Compound & Symmetry & Case & Functional & Remark & r²SCAN co-adsorption energy of adjacent H$_{2}$O fragments [eV] \\
\hline
Ta4Ru & R-3m & (11-20) surface & r²SCAN & on (11−20), next to Ta & -2.73 \\